Calculated properties

LC-ωPBE-D3(BJ)/SMD//B3LYP-D4 predicts that the reaction of the HF2⁻ anion with MoO2(OH)–OMoO2OH (model compound for MoO3) that cleaves the Mo–O linkage in water (plus 4 explicit H2O, etchant conc. 1 M, route beginning with attachment of the incoming group to the metal) (remark: this method missed its lab check; includes the metal's uptake of water; the metal may hold too few waters; forms with a further bridge, which can be much lower, were left out) has a Gibbs energy of the reactant complex relative to the separated reactants (25 °C) of -13.1 kJ/mol, a Gibbs energy of the first transition state relative to the separated reactants (Mo-F forms, 25 °C) of 2.1 kJ/mol, a Gibbs energy of the first intermediate relative to the separated reactants (with the bond whole and a new group other than water on the metal, 25 °C) of -40.5 kJ/mol, a Gibbs energy of the second transition state relative to the separated reactants (Mo-F forms and H transfer, 25 °C) of -15.4 kJ/mol, a Gibbs energy of the second intermediate relative to the separated reactants (with the bond whole and a new group other than water on the metal, 25 °C) of -38.3 kJ/mol and a Gibbs energy of the third transition state relative to the separated reactants (H transfer, 25 °C) of -34.6 kJ/mol.
LC-ωPBE-D3(BJ)/SMD//B3LYP-D4 gives aqueous-phase Si–O bond rupture by H2PO4⁻ in a strained SiO2 model (Si(OH)2-O unit of the Si(OH)2O(SiH2O)2 ring) (plus 3 explicit H2O, etchant conc. 1 M, proceeding associatively) (remark: this method missed its lab check) a Gibbs energy of the reactant complex relative to the separated reactants (25 °C) of 9.2 kJ/mol, a Gibbs energy of the first transition state relative to the separated reactants (Si-O forms, 25 °C) of 38.2 kJ/mol, a Gibbs energy of the intermediate relative to the separated reactants (adduct, 25 °C) of 28.6 kJ/mol, a Gibbs energy of the second transition state relative to the separated reactants (Si-O breaks and H transfer, 25 °C) of 56.7 kJ/mol and a Gibbs energy of the product complex relative to the separated reactants (25 °C) of -6.0 kJ/mol.
r2SCAN-D4/SMD//B3LYP-D4 gives Nb-N bond breaking at the oxidized surface of niobium nitride (modeled by the cluster NbO(OH)2-NHNbO(OH)2) by an aqueous F⁻ etchant (plus 3 explicit H2O, etchant conc. 1 M, route beginning with attachment of the incoming group to the metal) (remark: this method missed its lab check; includes the metal's uptake of water; the metal may hold too few waters; forms with a further bridge, which can be much lower, were left out) a Gibbs energy of the reactant complex relative to the separated reactants (25 °C) of -81.5 kJ/mol, a Gibbs energy of the first transition state relative to the separated reactants (Nb-F forms, 25 °C) of -61.0 kJ/mol and a Gibbs energy of the second transition state relative to the separated reactants (Nb-N breaks, 25 °C) of -73.9 kJ/mol.
DLPNO-CCSD(T)/CBS//B3LYP-D4 plus ωB97M-V/SMD solvation gives the aqueous cleavage of the Si-O bond of Si(SiH3)3-OH (a cluster model of silicon) by acid hydrolysis with H3O⁺ (plus 3 explicit H2O, etchant conc. 1 M, proceeding associatively) (remark: this method missed its lab check; probably too high, as the hydronium must stay beside the bond) a Gibbs energy of the reactant complex relative to the separated reactants (25 °C) of 31.2 kJ/mol, a Gibbs energy of the intermediate relative to the separated reactants (adduct, 25 °C) of 80.8 kJ/mol and a Gibbs energy of the product complex relative to the separated reactants (25 °C) of 28.8 kJ/mol.
DLPNO-CCSD(T)/CBS//B3LYP-D4 plus ωB97M-V/SMD solvation gives the aqueous cleavage of the Si-N bond of SiF3-NHSiH3 (a cluster model of silicon nitride) by HF (2 further explicit waters, etchant at 1 mol/L, associative path) (remark: this method missed its lab check) a Gibbs energy of the reactant complex relative to the separated reactants (25 °C) of 32.3 kJ/mol, a Gibbs energy of the first transition state relative to the separated reactants (Si-F forms and H transfer, 25 °C) of 40.8 kJ/mol, a Gibbs energy of the first intermediate relative to the separated reactants (adduct, 25 °C) of 24.7 kJ/mol, a Gibbs energy of the second intermediate relative to the separated reactants (adduct, 25 °C) of -20.5 kJ/mol, a Gibbs energy of the third transition state relative to the separated reactants (Si-O forms, 25 °C) of -11.0 kJ/mol and a Gibbs energy of the third intermediate relative to the separated reactants (adduct, 25 °C) of -41.7 kJ/mol.
ωB97M-V/SMD//B3LYP-D4 gives the aqueous oxidation of the Si-B bond of SiH2(OH)-BH3⁻ (a cluster model of boron-doped silicon) by peracetic acid with HF (3 additional explicit water molecules, 1 M preassociated etchant, single-step oxidation) (remark: this method missed its lab check) a Gibbs energy of the reactant complex relative to the separated reactants (25 °C) of 15.8 kJ/mol, a Gibbs energy of the transition state relative to the separated reactants (Si-O forms, B-O forms, Si-B breaks and O-O breaks, 25 °C) of 99.3 kJ/mol and a Gibbs energy of the product complex relative to the separated reactants (25 °C) of -477.7 kJ/mol.
PBE0-D3(BJ)/SMD//B3LYP-D4 predicts that Ti–O bond cleavage in Ti(OH)3-OTi(OH)3 (a cluster model of TiO2) by H3PO4 in aqueous solution (1 supplementary explicit water, [etchant] 1 mol/L, the new group coordinating to the metal as the first step) (remark: this method missed its lab check; includes the metal's uptake of water; the metal may hold too few waters; forms with a further bridge, which can be much lower, were left out) has a Gibbs energy of the reactant complex relative to the separated reactants (25 °C) of -13.5 kJ/mol, a Gibbs energy of the first transition state relative to the separated reactants (Ti-O forms, 25 °C) of -7.0 kJ/mol, a Gibbs energy of the first intermediate relative to the separated reactants (with the bond whole and a new group other than water on the metal, 25 °C) of -37.9 kJ/mol, a Gibbs energy of the second transition state relative to the separated reactants (H transfer, 25 °C) of 4.3 kJ/mol, a Gibbs energy of the second intermediate relative to the separated reactants (with the bond whole and a new group other than water on the metal, 25 °C) of -10.7 kJ/mol and a Gibbs energy of the third transition state relative to the separated reactants (Ti-O forms, 25 °C) of 7.6 kJ/mol.
ωB97M-V/SMD//B3LYP-D4 gives the aqueous cleavage of the Si-N bond of the silicon-rich nitride cluster model Si(SiH3)3-NHSiH3 by HF (plus 3 explicit H2O, etchant conc. 1 M, proceeding associatively) (remark: this method missed its lab check) a Gibbs energy of the reactant complex relative to the separated reactants (25 °C) of 28.8 kJ/mol, a Gibbs energy of the first transition state relative to the separated reactants (Si-F forms, 25 °C) of 56.9 kJ/mol, a Gibbs energy of the intermediate relative to the separated reactants (adduct, 25 °C) of 1.5 kJ/mol and a Gibbs energy of the product complex relative to the separated reactants (25 °C) of -9.1 kJ/mol.
PBE0-D3(BJ)/SMD//B3LYP-D4 predicts that the aqueous TaO(OH)2-OTaO(OH)2 + F⁻ reaction (Ta–O cleavage, Ta2O5 cluster model) (1 supplementary explicit water, [etchant] 1 mol/L, the new group coordinating to the metal as the first step) (remark: this method missed its lab check; includes the metal's uptake of water; the metal may hold too few waters; with so few waters the separated reactants lie too high, so the etchant seems too reactive; forms with a further bridge, which can be much lower, were left out) has a Gibbs energy of the reactant complex relative to the separated reactants (25 °C) of -42.4 kJ/mol, a Gibbs energy of the intermediate relative to the separated reactants (with the bond whole and a new group other than water on the metal, 25 °C) of -91.6 kJ/mol, a Gibbs energy of the second transition state relative to the separated reactants (Ta-O breaks, 25 °C) of -48.5 kJ/mol and a Gibbs energy of the product complex relative to the separated reactants (25 °C) of -55.5 kJ/mol.
LC-ωPBE-D3(BJ)/SMD//B3LYP-D4 predicts that the reaction of the OH⁻ anion with Ti(OH)2F–OTi(OH)3 (model compound for TiO2) that cleaves the Ti–O linkage in water (1 M etchant, +3 explicit H2O, hydrolytic cleavage) (remark: this method missed its lab check; includes the metal's uptake of water; the metal may hold too few waters; forms with a further bridge, which can be much lower, were left out) has a Gibbs energy of the reactant complex relative to the separated reactants (25 °C) of -44.2 kJ/mol and a Gibbs energy of the transition state relative to the separated reactants (Ti-O breaks, 25 °C) of -8.6 kJ/mol.
PBE0-D3(BJ)/SMD//B3LYP-D4 gives H3O⁺-mediated Si–O bond hydrolysis in Si(OH)2F–OSi(OH)3 (SiO2 cluster model) in aqueous solution (no additional explicit waters, 1 M etchant, associative pathway) (remark: this method missed its lab check; with so few waters the separated reactants lie too high, so the etchant seems too reactive) a Gibbs energy of the reactant complex relative to the separated reactants (25 °C) of -16.3 kJ/mol, a Gibbs energy of the first transition state relative to the separated reactants (Si-O forms and H transfer, 25 °C) of 87.5 kJ/mol, a Gibbs energy of the intermediate relative to the separated reactants (adduct, 25 °C) of 57.7 kJ/mol, a Gibbs energy of the second transition state relative to the separated reactants (Si-O breaks and H transfer, 25 °C) of 71.5 kJ/mol and a Gibbs energy of the product complex relative to the separated reactants (25 °C) of 33.2 kJ/mol.
LC-ωPBE-D3(BJ)/SMD//B3LYP-D4 predicts that Si nitride Si-N bond cleavage by OH⁻ (Si(NH2)2F-NHSiH3 cluster, aqueous phase) (plus 6 explicit H2O, etchant conc. 1 M, proceeding associatively) (remark: this method missed its lab check) has a Gibbs energy of the reactant complex relative to the separated reactants (25 °C) of 28.0 kJ/mol, a Gibbs energy of the first transition state relative to the separated reactants (Si-O forms and H transfer, 25 °C) of 51.3 kJ/mol, a Gibbs energy of the first intermediate relative to the separated reactants (adduct, 25 °C) of -17.6 kJ/mol, a Gibbs energy of the second transition state relative to the separated reactants (H transfer, 25 °C) of 13.3 kJ/mol, a Gibbs energy of the second intermediate relative to the separated reactants (adduct, 25 °C) of 9.9 kJ/mol and a Gibbs energy of the product complex relative to the separated reactants (25 °C) of -50.3 kJ/mol.
LC-ωPBE-D3(BJ)/SMD//B3LYP-D4 predicts that the aqueous cleavage of the Si-N bond of Si(NH2)2(OH)-N(SiH3)2 (a cluster model of silicon nitride) by H2F3⁻ (3 further explicit waters, etchant at 1 mol/L, associative path) (remark: this method missed its lab check) has a Gibbs energy of the reactant complex relative to the separated reactants (25 °C) of 0.2 kJ/mol, a Gibbs energy of the first transition state relative to the separated reactants (Si-F forms and H transfer, 25 °C) of 35.6 kJ/mol, a Gibbs energy of the first intermediate relative to the separated reactants (adduct, 25 °C) of -24.4 kJ/mol, a Gibbs energy of the second transition state relative to the separated reactants (2 H transfers, 25 °C) of -5.8 kJ/mol, a Gibbs energy of the second intermediate relative to the separated reactants (adduct, 25 °C) of -35.8 kJ/mol and a Gibbs energy of the third intermediate relative to the separated reactants (adduct, 25 °C) of -80.5 kJ/mol.
LC-ωPBE-D3(BJ)/SMD//B3LYP-D4 predicts that Si–O bond scission of Si(CH3)2–O by aqueous OH⁻ in cyclic Si(CH3)2O(SiH2O)3 (cluster model for a low-dielectric-constant organosilicate) (plus 3 explicit H2O, etchant conc. 1 M, proceeding associatively) (remark: this method missed its lab check) has a Gibbs energy of the reactant complex relative to the separated reactants (25 °C) of 39.9 kJ/mol, a Gibbs energy of the first transition state relative to the separated reactants (Si-O forms, 25 °C) of 74.3 kJ/mol, a Gibbs energy of the intermediate relative to the separated reactants (adduct, 25 °C) of 51.5 kJ/mol, a Gibbs energy of the second transition state relative to the separated reactants (Si-O breaks, 25 °C) of 61.3 kJ/mol and a Gibbs energy of the product complex relative to the separated reactants (25 °C) of -1.1 kJ/mol.
r2SCAN-D4/SMD//B3LYP-D4 predicts that the aqueous cleavage of the Si-O bond of SiH(OSiH3)2-OSiH3 (a cluster model of hydrogen silsesquioxane) by HF2⁻ (3 further explicit waters, etchant at 1 mol/L, associative path) (remark: this method missed its lab check) has a Gibbs energy of the reactant complex relative to the separated reactants (25 °C) of 34.6 kJ/mol, a Gibbs energy of the first intermediate relative to the separated reactants (adduct, 25 °C) of 33.7 kJ/mol, a Gibbs energy of the second transition state relative to the separated reactants (2 H transfers, 25 °C) of 42.3 kJ/mol, a Gibbs energy of the second intermediate relative to the separated reactants (adduct, 25 °C) of 34.3 kJ/mol, a Gibbs energy of the third intermediate relative to the separated reactants (adduct, 25 °C) of 39.9 kJ/mol and a Gibbs energy of the third transition state relative to the separated reactants (Si-O breaks, 25 °C) of 45.2 kJ/mol.
ωB97M-V/C-PCM//B3LYP-D4 predicts that the aqueous cleavage of the In-As bond of In(OH)2(H2O)-AsH2 (a cluster model of InAs) by water (no further explicit waters, etchant at 1 mol/L, hydrolysis) (remark: this method missed its lab check; includes the metal's uptake of water; the metal may hold too few waters) has a Gibbs energy of the reactant complex relative to the separated reactants (25 °C) of -1.5 kJ/mol, a Gibbs energy of the first transition state relative to the separated reactants (2 H transfers, 25 °C) of 124.5 kJ/mol, a Gibbs energy of the intermediate relative to the separated reactants (with the bond whole and no new group other than water on the metal, 25 °C) of 64.3 kJ/mol and a Gibbs energy of the product complex relative to the separated reactants (25 °C) of 81.9 kJ/mol.
ωB97M-V/C-PCM//B3LYP-D4 predicts that In–O bond cleavage in In(OH)2(H2O)-OIn(OH)2(H2O) (a cluster model of In2O3) by H2SO4 in aqueous solution (3 extra explicit H2O, [preassociated etchant] = 1 M, via initial coordination of the entering group to the metal) (remark: this method missed its lab check; includes the metal's uptake of water; the metal may hold too few waters; forms with a further bridge, which can be much lower, were left out) has a Gibbs energy of the reactant complex relative to the separated reactants (25 °C) of -155.2 kJ/mol, a Gibbs energy of the first transition state relative to the separated reactants (In-O forms, 25 °C) of -147.8 kJ/mol, a Gibbs energy of the intermediate relative to the separated reactants (with the bond whole and a new group other than water on the metal, 25 °C) of -187.1 kJ/mol, a Gibbs energy of the second transition state relative to the separated reactants (In-O breaks, 25 °C) of -136.1 kJ/mol and a Gibbs energy of the product complex relative to the separated reactants (25 °C) of -151.9 kJ/mol.
PBE0-D3(BJ)/SMD//B3LYP-D4 predicts that aqueous Si–Si oxidation with ClO⁻ as the oxidant at the SiF2-Si edge unit of a Si(100) cluster model (ten-atom Si cage, dangling bonds saturated with hydrogen) (single-step oxidation in 1 M etchant, 3 extra water molecules treated explicitly) (remark: this method missed its lab check) has a Gibbs energy of the reactant complex relative to the separated reactants (25 °C) of 43.9 kJ/mol and a Gibbs energy of the product complex relative to the separated reactants (25 °C) of -440.0 kJ/mol.
PBE0-D3(BJ)/SMD//B3LYP-D4 gives H3O⁺-mediated Si–O bond hydrolysis in Si(OSiH3)2(OH)–OH (SiO2 cluster model) in aqueous solution (plus 3 explicit H2O, etchant conc. 1 M, proceeding associatively) (remark: this method missed its lab check; probably too high, as the hydronium must stay beside the bond) a Gibbs energy of the reactant complex relative to the separated reactants (25 °C) of 29.4 kJ/mol, a Gibbs energy of the first transition state relative to the separated reactants (Si-O forms, 25 °C) of 74.3 kJ/mol, a Gibbs energy of the intermediate relative to the separated reactants (adduct, 25 °C) of 67.5 kJ/mol, a Gibbs energy of the second transition state relative to the separated reactants (Si-O breaks, 25 °C) of 71.7 kJ/mol and a Gibbs energy of the product complex relative to the separated reactants (25 °C) of 29.5 kJ/mol.
ωB97M-V/SMD//B3LYP-D4 gives the aqueous cleavage of the Ge-Ge bond of Ge(GeH3)(OH)2-GeH3 (a cluster model of germanium) by OH⁻ (1 further explicit water, etchant at 1 mol/L, associative path) (remark: this method missed its lab check; with so few waters the separated reactants lie too high, so the etchant seems too reactive) a Gibbs energy of the reactant complex relative to the separated reactants (25 °C) of -7.7 kJ/mol, a Gibbs energy of the first transition state relative to the separated reactants (Ge-O forms and H transfer, 25 °C) of 17.2 kJ/mol, a Gibbs energy of the first intermediate relative to the separated reactants (adduct, 25 °C) of 6.7 kJ/mol, a Gibbs energy of the second transition state relative to the separated reactants (Ge-Ge breaks, 25 °C) of 25.4 kJ/mol, a Gibbs energy of the second intermediate relative to the separated reactants (with the bond broken and a new group on the center, 25 °C) of 18.3 kJ/mol and a Gibbs energy of the third transition state relative to the separated reactants (H transfer, 25 °C) of 49.5 kJ/mol.
r2SCAN-D4/SMD//B3LYP-D4 gives hydrolytic Si–H bond scission in Si(SiH3)F2–H promoted by the acid H3O⁺ in aqueous solution (silicon cluster model) (plus 3 explicit H2O, etchant conc. 1 M, proceeding associatively) (remark: this method missed its lab check; probably too high, as the hydronium must stay beside the bond) a Gibbs energy of the reactant complex relative to the separated reactants (25 °C) of 33.3 kJ/mol, a Gibbs energy of the first intermediate relative to the separated reactants (adduct, 25 °C) of 50.7 kJ/mol, a Gibbs energy of the second intermediate relative to the separated reactants (adduct, 25 °C) of 65.3 kJ/mol, a Gibbs energy of the third transition state relative to the separated reactants (Si-H breaks and H transfer, 25 °C) of 77.8 kJ/mol and a Gibbs energy of the product complex relative to the separated reactants (25 °C) of -59.4 kJ/mol.
ωB97M-V/SMD//B3LYP-D4 predicts that Si–O bond cleavage in the low-k organosilicate cluster model Si(CH3)(OH)2–OSi(OH)3 by two HF molecules in aqueous solution (3 extra explicit H2O, [preassociated etchant] = 1 M, associative mechanism) (remark: this method missed its lab check) has a Gibbs energy of the reactant complex relative to the separated reactants (25 °C) of 18.3 kJ/mol, a Gibbs energy of the first transition state relative to the separated reactants (Si-F forms, 25 °C) of 66.7 kJ/mol, a Gibbs energy of the intermediate relative to the separated reactants (adduct, 25 °C) of 60.0 kJ/mol and a Gibbs energy of the product complex relative to the separated reactants (25 °C) of 8.5 kJ/mol.
LC-ωPBE-D3(BJ)/SMD//B3LYP-D4 gives H3O⁺-mediated Mo–O bond hydrolysis in MoO2(OH)–OMoO2OH (MoO3 cluster model) in aqueous solution (1 M etchant, +4 explicit H2O, hydrolytic cleavage) (remark: this method missed its lab check; includes the metal's uptake of water; the metal may hold too few waters; forms with a further bridge, which can be much lower, were left out) a Gibbs energy of the reactant complex relative to the separated reactants (25 °C) of 16.4 kJ/mol, a Gibbs energy of the transition state relative to the separated reactants (Mo-O breaks, 25 °C) of 48.2 kJ/mol and a Gibbs energy of the product complex relative to the separated reactants (25 °C) of 26.9 kJ/mol.
ωB97M-V/SMD//B3LYP-D4 gives Si–Ge bond oxidation by aqueous H2O2/NH3 in the SiH3-GeH3 cluster model of SiGe (microsolvated by 3 additional waters, 1 M etchant with its components preassociated, oxidation via a stepwise route) (remark: this method missed its lab check) a Gibbs energy of the reactant complex relative to the separated reactants (25 °C) of 27.2 kJ/mol, a Gibbs energy of the first transition state relative to the separated reactants (Si-O forms, 25 °C) of 57.1 kJ/mol, a Gibbs energy of the intermediate relative to the separated reactants (adduct, 25 °C) of 53.6 kJ/mol, a Gibbs energy of the second transition state relative to the separated reactants (Ge-O forms, Si-Ge breaks, O-O breaks and H transfer, 25 °C) of 82.3 kJ/mol and a Gibbs energy of the product complex relative to the separated reactants (25 °C) of -394.6 kJ/mol.